DFT results

GGA-PBEsol gives a (11-20) film of IrCo2Ni (about 8 Å thick, with Pt for the outermost Co) a calculated band gap of 0.0 eV.
r²SCAN gives the (001) face of monoclinic NbO4Rh (space group No. 13) (7.7 Å slab) a calculated band gap of 0.4 eV.
r²SCAN gives the (100) surface of Ag3AsSe4 (space group Pmn21) (8.0 Å film) a calculated band gap of 1.3 eV.
HSE predicts that the (11-20) face of rhombohedral molybdenum hemicarbide (space group No. 166) (10.4 Å slab) has a calculated band gap of 0.0 eV. Experimentally, bulk MoC0.5 (alloy, β, hexagonal, P63/mmc) has a band gap of 0 eV (a metal, no gap).
HSE predicts that the (10-11) face of hexagonal As2O6Sr (space group No. 193) (5.9 Å slab) has a calculated band gap of 5.1 eV.
HSEsol gives the (110) face of tetragonal Ag5Al2 (space group No. 139) (8.7 Å slab) a calculated band gap of 0.0 eV.
r²SCAN+rVV10 predicts that rhombohedral FrLuSe2 (space group No. 166) has a calculated band gap of 2.1 eV.
HSE12s gives the (001) face of tetragonal NbRh8 (space group No. 139) (3.8 Å slab) a calculated band gap of 0.0 eV.
OFR2 gives the (010) face of orthorhombic Al2MoTi (space group No. 44) (12.6 Å slab) a calculated band gap of 0.0 eV.
HISS gives tetragonal AgMg3Sr4 (space group No. 123) a calculated band gap of 0.0 eV.
HSE12s predicts that the (11-20) face of hexagonal AsAuSr (space group No. 187) (4.4 Å slab) has a calculated band gap of 0.5 eV.
HSE gives BeHg3Te2S2 (space group Amm2) a calculated band gap of 0.5 eV.
HISS+SOC predicts that the (11-20) face of trigonal AsIn4PSb2 (space group No. 156) (6.6 Å slab) has a calculated band gap of 1.4 eV.
optB88-vdW predicts that the (100) face of tetragonal H5NiSr2 (space group No. 107) (10.3 Å slab) has a calculated band gap of 0.0 eV.
GGA-PBEsol gives Ta4C2SbAs (space group P-6m2) a calculated band gap of 0.0 eV.
mTASK predicts that a 2D form of monoclinic CrPS3Te (space group No. 12) (2-layer) has a calculated band gap of 1.5 eV.
GGA-PBEsol gives the (110) face of tetragonal Al5CoCu3Ni (space group No. 99) (6.2 Å slab) a calculated band gap of 0.0 eV.
HISS+SOC predicts that the (010) face of monoclinic Cd2Pb4S3Se3 (space group No. 12) (12.4 Å slab) has a calculated band gap of 1.5 eV.
HSE gives a (100) slab of Al2HfTi2 (thickness ≈ 7 Å, indices referred to the ordered cell, Ga substituted for the outermost Al) a calculated band gap of 0.0 eV.
GGA-PBEsol gives the (11-20) face of rhombohedral CdS3Zn2 (space group No. 160) (7.8 Å slab) a calculated band gap of 2.2 eV.
HSE12 gives orthorhombic In2O5Sn (space group No. 63) a calculated band gap of 3.4 eV.
HSE gives the (100) surface of CaPtSiGe2 (space group I4mm) (17.4 Å film) a calculated band gap of 0.0 eV.
HSE gives a (110) slab of B4CO4 (thickness ≈ 12 Å, indices referred to the ordered cell, S substituted for the outermost O) a calculated band gap of 3.2 eV.
HSE12s gives the (100) face of orthorhombic Ga2IrLa5 (space group No. 55) (19.8 Å slab) a calculated band gap of 0.0 eV.
HSE gives a (010) slab of AgRhSr4 (thickness ≈ 14 Å, indices referred to the ordered cell, Ca substituted for the outermost Sr) a calculated band gap of 0.0 eV.
r²SCAN+rVV10 gives monoclinic Ge2NbSi2Ti (space group No. 5) a calculated band gap of 0.0 eV.
HISS predicts that the (10-11) surface of Y2Hf2Ir3 (space group R-3m) (7.8 Å film) has a calculated band gap of 0.0 eV.
HSE gives a (110) slab of AgAu2Zn (approximately 10 Å thick, with Cd on the outermost Ag sites) a calculated band gap of 0.0 eV.
r²SCAN gives the (100) face of tetragonal Pd8Te (space group No. 139) (8.3 Å slab) a calculated band gap of 0.0 eV.
GGA-PBEsol predicts that the (010) face of monoclinic GeO6Ti2 (space group No. 15) (12.3 Å slab) has a calculated band gap of 3.1 eV.
DD-r²SCANH gives trigonal F6LiNaTe (space group No. 149) a calculated band gap of 7.0 eV.
HISS gives the (100) face of tetragonal AgGaMg2Se4 (space group No. 121) (8.9 Å slab) a calculated band gap of 2.3 eV.